{"formula": "tetragonal AgGaS2 (110) with a trigonal MgCl2 (0001) overlayer", "xc": "r2SCAN+rVV10", "separation work [J/m^2]": 0.158, "shortest film–substrate distance [Å]": 3.37, "dipole-induced potential shift at the interface [eV]": -0.0399}